## F-43m BAs host with silicon incorporated at 1.56% of the arsenic lattice positions (5.7×10²⁰ cm⁻³), periodic dopants in the neutral charge state, lattice vectors of the r2SCAN-relaxed undoped host, spin-orbit effects omitted
HSE06 on r2SCAN geometries results
remark: this method missed its lab check
calculated change in the band gap (undoped host with as many holes in jellium): -0.012 eV
optical effective mass (undoped host with as many holes in jellium): 0.331 m_e
unscreened plasma energy (undoped host with as many holes in jellium): 1.54 eV

## m-hafnium oxide, $\mathrm{W_{Hf}}$-$\mathrm{V_{O}}$ pair, on the 3-fold Hf-coordinated O site (mean O–Hf 2.08 Å), magnetic moment 2 μB in the +2 charge state and 1 μB in the +1 state, metastable configuration for charges +2 and +1
DFT (r2SCAN) results
remark: the host also self-traps holes; such barriers missed their lab check, and real ones can be far lower
classical capture barrier from the configuration-coordinate curves (hole capture at charge +1): 0.75 eV
Marcus capture barrier (hole capture at charge +1): 0.80 eV

## coherent Ir(111)/Ru(0001) interface doped with Ti, 0.77 nm² of interface per solute atom, supercell with 1:1 surface cells, rotation angle 0°, in-plane strains in Ru of 0.5% and 0.5%
DFT (r2SCAN) results
remark: not checked against measurements; an idealized interface, with no sites tried inside the Ru; the conductor would break within itself first
free-surface segregation energy from a substitutional site in bulk Ir (negative if bound) (solute on the Ir fracture surface): -0.48 eV

## bare MgO(100), Ti atom (bonded to 4 O, and to O of the surface) of intact adsorbed Ti(OiPr)4, coverage 0.57 per nm²
PBEsol ΔSCF on r2SCAN+rVV10 geometries results
remark: not checked against measurements; less sure, as electrons probably drifted into a level that the hole pulls down; less sure for a transition metal in a compound
core-level Ti 2p3/2 binding-energy shift (relative to Ti bonded to 4 O in gaseous Ti(OiPr)4): -0.55 eV